| compound | symmetry | method | result |
|---|---|---|---|
| YSF | P-6m2 | HLE16 | computed energy band gap 2.39 eV |
| RbBaAs | P6_3/mmc | PBEsol | θ_D^el 196.7 K |